amorphous multicomponent oxide with In, Ga and Zn cations in a mole ratio of 1:1:4, hydroxyl's O at interstitial H (charge +1) by r²SCAN ΔSCF (remark: a learned potential made the glass; most sites include a lasting rearrangement of the glass) -> 1σ scatter in ΔEB(O 1s) over 23 sites 0.48 eV
amorphous multicomponent oxide with In, Ga and Zn cations in a mole ratio of 2:1:1, O atom (of those within 4 Å) whose 1s level changes most at an O vacancy holding one H (charge -1; with two electrons trapped on metals) by HSE06 ΔSCF on r²SCAN geometries (remark: not checked against measurements; a learned potential made the glass; most sites may ionize in a larger cell; some sites aren't minima in HSE06; some sites include a lasting rearrangement of the glass; most sites are probably less stable than at charge +1) -> 1σ scatter in ΔEB(O 1s) over 34 sites 0.46 eV